First-principles data

Within SevenNet-0 (machine-learned potential), ordered SrMg0.5Zn0.5 (R3m) is found to have a second-order elastic constant C44 of 8.48 GPa, a Hill-averaged Poisson ratio of 0.334, a longitudinal sound speed in the polycrystalline material of 3.570 km/s, a vt (polycrystal) of 1.781 km/s and a θD from elastic constants of 175.8 K.

An In-for-Au substitution (In_Au) in Ca2PtAu (P4/mmm) (1-in-8 replacement) was studied in PET-MAD-S 1.6 (machine-learned potential), where its substitutional energy equals 0.72 eV.

The (11-20) surface plane of Bi2AsSe (R-3m) (10.2 Å thick film) was studied in HISS, where its calculated band gap Eg equals 0.00 eV.

Within HSE06 hybrid DFT, a N-for-O substitution (N_O) in RaSrNiWO6 (F-43m) (1-in-24 replacement) (remark: not the ground state; doubtful: the moment doesn't fit the electron count, so bands are partly filled on this k-mesh) is found to have a calculated widest DOS gap near the Fermi level EF of 2.659 eV, a calculated energy gap between occupied and unoccupied states of 0.000 eV, a cell spin magnetic moment of 8 Bohr magnetons and a largest on-site spin moment of 1.781 Bohr magnetons.

Sr2ScNbO6 (C2/m) was studied in HSE06 hybrid DFT, where its calculated widest DOS gap near the Fermi level EF equals 4.549 eV and its calculated energy gap between occupied and unoccupied states equals 4.549 eV.

Within HSE06 hybrid DFT, the (0001) surface plane of Ta5Mo2 (R-3m) (13.0 Å thick film) (remark: doubtful: it includes the strain energy of another functional's geometry) is found to have an E_surf of 3.61 J/m^2.

A Cu-for-Ru substitution (Cu_Ru) in Ta2CrRu (Fm-3m) (1-in-8 replacement) was studied in r2SCAN meta-GGA, where its density of states within about 0.4 eV of the Fermi energy equals 0.384 states/eV per atom.

A P-for-S substitution (P_S) (site 1 of 7) in ordered MoVS3.5Se0.5 (P1) (1-in-14 replacement) was studied in r2SCAN+D3(BJ), where its density of states within about 0.4 eV of the Fermi energy equals 0.427 states/eV per atom.

The (010) surface of Nb2W2Mo (Fmm2) (9.0 Å film) was studied in HSE06 hybrid DFT, where its density of states within about 0.2 eV of the Fermi energy equals 0.559 states/eV per atom.

As measured, BaSnO3 (cubic perovskite, Pm-3m) has a band gap of 3.0 eV (indirect, approximate). BaSnO3 (Imma) was studied in TASK, where its calculated widest DOS gap near the Fermi level EF equals 2.457 eV and its calculated energy gap between occupied and unoccupied states equals 2.457 eV.

The (001) surface plane of CoCr2Se4 (C2/m) (16.3 Å thick film) was studied in r2SCAN meta-GGA, where its density of states within about 0.2 eV of the Fermi energy equals 0.439 states/eV per atom, its near-EF spin polarization equals 56.17 % and its largest on-site spin moment equals 3.179 Bohr magnetons.

A K-for-Ca substitution (K_Ca) in BaCaCuBiO5 (P4mm) (1-in-4 replacement) was studied in DFT (PBEsol) (remark: doubtful), where its cell spin magnetic moment equals 0.270 Bohr magnetons.

Within HSE06 hybrid DFT, the (100) surface plane of Pt4Ni5 (I4/mmm) (15.6 Å thick film) (remark: doubtful: the cells may be in different spin or electronic states, so their differences needn't come from the stated change) is found to have a net spin moment of 0.75 Bohr magnetons per atom.

Within DFT (PBEsol), a F-for-O substitution (F_O) in pyrite-type iridium dioxide (F doping level: 12.5%) is found to have a density of states within about 0.4 eV of the Fermi energy of 0.572 states/eV per atom.

Within r2SCAN meta-GGA, RuSn (Pm-3m) is found to have a formation energy of -0.06 eV atom⁻¹.

MgNi3F8 (R-3m) was studied in PBEsol+SOC, where its net spin moment equals 0.50 Bohr magnetons per atom.